{"compound": "WMoO6", "space_group": "R3m", "system": "-1.5% isotropic strain within the (0001) plane", "method": "vdW-DF-C09", "hole effective mass (harmonic mean over directions) [m_e]": 1.530}
{"compound": "C4OS5", "space_group": "Pc", "system": "pressure: 2 GPa", "method": "r2SCAN+D3(BJ)", "hole effective mass (harmonic mean over directions) [m_e]": 1.553}